{"formula": "(110) PdF₄ surface", "sg": "I4₁md, #109", "case": "9.3 Å film", "xc": "hybrid DFT (HSE06)", "CBM depth below vacuum [eV]": 8.76}
{"formula": "AlSb", "sg": "F-43m", "case": "(110) surface, 15.2 Å film", "measured": "electron affinity = 3.65 eV (single crystal, (110) face, photoelectric threshold minus gap)", "xc": "DFT (PBEsol)", "CBM depth below vacuum [eV]": 4.39}
{"formula": "BiSbSeTe₂", "sg": "R3m, #160", "case": "2D form, 2 layers", "xc": "PBEsol+D3(BJ)", "remark": "doubtful", "CBM depth below vacuum [eV]": 4.55}
{"formula": "(11-20) InAlO₃ surface", "sg": "R3c, #161", "case": "10.3 Å film", "xc": "PBE+D3", "CBM depth below vacuum [eV]": 4.70}